With HSE12, we obtain for tetragonal MoCo3Al2 in No. 123 a calculated VBM–CBM gap of 0.00 eV.

With PBEsol, we obtain for Na2AgTiF7 in Cm a calculated VBM–CBM gap of 2.30 eV.

Calculations on tetragonal Ca3Ga2O6 in No. 139 (P = 3 GPa) with GW (G0W0@PBEsol) yield a calculated VBM–CBM gap of 3.45 eV.

With DD-PBE0, we obtain for orthorhombic ordered Al0.6Ga0.4P0.2As0.8 in No. 44 a calculated VBM–CBM gap of 1.97 eV.

Calculations on orthorhombic Cs2PdF3Cl in No. 38 with HISS yield a calculated VBM–CBM gap of 5.05 eV.

With HSE06, we obtain for tetragonal NaVNiAs2 in No. 119 a calculated VBM–CBM gap of 0.00 eV.

With r²SCAN+D4, we obtain for rhombohedral ordered In0.5Al0.5P0.5Sb0.5 in No. 160 (-1.2% axial strain in the [1-100] direction) a calculated VBM–CBM gap of 0.00 eV.

Calculations on rhombohedral Ca2BiTaO6 in No. 148 with M11 yield a calculated VBM–CBM gap of 8.59 eV.